Computed values

formula	space group	functional	result
TlAgHg2Cl8	P-1	r²SCAN+rVV10 shifted to the HSE06 gap	RI at 589 nm (vibration direction 42° from b) 2.04; refractive index at 589 nm for light polarized at 33° to a 2.13; 589 nm refractive index for polarization 37° off the c-axis 2.24
Sr3Fe2MoO9	C2/m	r²SCAN+U shifted to the HSE06 gap	index of refraction for b-polarized light (589 nm) 2.42; refractive index at 589 nm approximately along c* 2.44; refractive index at 589 nm for light polarized at 3° to a 2.46
BiCuO2	No. 11	r²SCAN+rVV10 shifted to the HSE06 gap	refractive index at 589 nm for light polarized at 17° to a 2.51; index of refraction for b-polarized light (589 nm) 2.80; 589 nm refractive index for polarization 11° off the c-axis 2.92
TlPb2InBr6	R3	r²SCAN+rVV10 shifted to the HSE06 gap	n⊥c (λ = 589 nm) 2.33; c-axis refractive index at 589 nm 2.25
Te2I	No. 62	r²SCAN+rVV10 shifted to the HSE06 gap	index of refraction along a at a wavelength of 589 nm 3.54; index of refraction for b-polarized light (589 nm) 6.38; c-axis refractive index at 589 nm 5.42
C4H8CuN2O4	No. 14	r²SCAN+rVV10 shifted to the HSE06 gap	refractive index at 589 nm for light polarized at 53° to a 1.58; index of refraction for b-polarized light (589 nm) 1.64; 589 nm refractive index for polarization 31° off the c-axis 1.81
SrBi4Si3O13	P63	r²SCAN shifted to the HSE06 gap	n⊥c (λ = 589 nm) 2.09; c-axis refractive index at 589 nm 2.04
Cu2(PO4)(OH)	P21/c	r²SCAN shifted to the HSE06 gap	index of refraction for b-polarized light (589 nm) 1.77; refractive index at 589 nm for light polarized at 12° to a 1.83; 589 nm refractive index for polarization 48° off the c-axis 1.89
ZrSeS	No. 31	r²SCAN+rVV10 shifted to the HSE06 gap	index of refraction along a at a wavelength of 589 nm 4.60; index of refraction for b-polarized light (589 nm) 4.36; c-axis refractive index at 589 nm 3.17
TlPbPSe4	No. 33	r²SCAN+rVV10 shifted to the HSE06 gap	index of refraction along a at a wavelength of 589 nm 3.30; index of refraction for b-polarized light (589 nm) 3.36; c-axis refractive index at 589 nm 3.38
CsCdZnCl5	No. 15	r²SCAN+rVV10 shifted to the HSE06 gap	refractive index at 589 nm for light polarized at 6° to a 1.74; index of refraction for b-polarized light (589 nm) 1.76; refractive index at 589 nm approximately along c* 1.77
KAgBr4	No. 15	r²SCAN+rVV10 shifted to the HSE06 gap	index of refraction for b-polarized light (589 nm) 1.94; c-axis refractive index at 589 nm 1.58; n(589 nm) for E ⊥ bc 3.34
NaTlNpBr6	No. 163	r²SCAN+rVV10 shifted to the HSE06 gap	n⊥c (λ = 589 nm) 2.03; c-axis refractive index at 589 nm 2.04
CeLuCu2O2S2	No. 99	r²SCAN shifted to the HSE06 gap	n⊥c (λ = 589 nm) 2.67; c-axis refractive index at 589 nm 2.52
γ-Ba4Ta2O9	No. 176	r²SCAN shifted to the HSE06 gap	n⊥c (λ = 589 nm) 1.96; c-axis refractive index at 589 nm 1.89
Ag3NbCl2F6	No. 12	r²SCAN shifted to the HSE06 gap	589 nm refractive index for polarization 28° off the c-axis 1.73; index of refraction for b-polarized light (589 nm) 1.81; refractive index at 589 nm for light polarized at 30° to a 1.84